Simulation summary

rigid-ion Morse (force field) run on TiSiO4 (titanium orthosilicate) [Cmmm, orthorhombic], (0 1 0) surface, 6.4 Å film finished: specific surface energy = 1.53 J/m2
MACE-MPA-0 (machine-learned potential) run on tetragonal perovskite barium metaplumbate, (1 0 0) surface, 12.0 Å film finished: specific surface energy = 0.67 J/m2